According to r²SCAN+D4, TiTeSe (P2₁/m) has a G-modulus of 18 GPa and a Young's modulus of elasticity of 44 GPa.

According to r2SCAN, CrTiAs₂ (P3̄m1) has a largest site-resolved magnetic moment of 2.89 μB, a magnetic polarization J of 0.00 T, an unsigned degree of spin polarisation at E_F of 0.00 % and a FM stabilisation energy against the most favourable competing order of -35 meV per magnetic atom.

At the r2SCAN level, Zr₄CN₃ (Pm3̄m) shows an atomic volume of 12.3 Å³ per atom.

At the r²SCAN+rVV10 level, InGa7Sb8 (F-43m) shows an atomic volume of 29.2 Å³ per atom.

At the LDA level, Zr₅N₂ (C2/c) (compare: elements) shows a LDA equilibrium volume of 16.45 Å³ per atom and an E_f (LDA) of -1.270 eV per atom.

At the HSE06 level, Ga₂MnHg₄Te₈ (I4̄m2) shows a calculated band gap E_g of 1.14 eV.

At the PBEsol level, the (202̄1) surface plane of VNdGe₃ (P6₃/mmc) shows a γ_surf of 1.24 J m⁻².

According to r²SCAN+rVV10, averaged at 300 K, LiNbO3-type zinc tin trioxide has an average hole effective mass of 3.38 m_e.